At the RPBE-D3//r²SCAN+rVV10 level, hydroxylated monoclinic HfO2(-111) (2.3 terminal OH and 2.3 bridging OH per nm²) with adsorbed RuO4 (molecularly adsorbed at 0.76 per nm²) (remark: not checked against measurements) shows an E_ad (negative values indicate attraction to the surface) of -0.57 eV.